Computed values

crystal & symmetry & case & functional & remark & grain-interior phonon thermal conductivity parallel to a at 100 nm grain size [W m⁻¹ K⁻¹] & intragrain lattice thermal conductivity along b for a grain size of 100 nm [W m⁻¹ K⁻¹] & lattice contribution to the thermal conductivity along c within one grain of size 100 nm [W m⁻¹ K⁻¹] \\
\hline
Sc2TiO5 & Cmc21 & at 600 K & r²SCAN & - & 4.0 & 3.2 & 3.6 \\
SnSr2O2S2 & C2/m & at 600 K & r²SCAN & - & 1.5 & 1.9 & 1.2 \\
Co2TeO6 & P42/mnm & at 600 K & r2SCAN+U & - & 10 & 10 & 15 \\
AcCl3 & P6_3/m & at 300 K & r2SCAN+rVV10 & - & 1.4 & 1.4 & 2.8 \\
InZn2SbO6 & R3 & at 600 K & r²SCAN & - & 2.3 & 2.3 & 2.2 \\
Sn3Ca2O8 & P6_3mc & at 600 K & r²SCAN & - & 3.1 & 3.1 & 1.5 \\
FeMnOTe & P2_1/m & at 300 K & r²SCAN & metallic, and in good metals electrons carry most of the heat; the lattice part leaves out scattering by electrons, so may be too high & 1.3 & 3.7 & 1.1 \\
Sr5Sb3F & I4/mcm & at 300 K & r2SCAN+rVV10 & - & 0.81 & 0.81 & 0.79 \\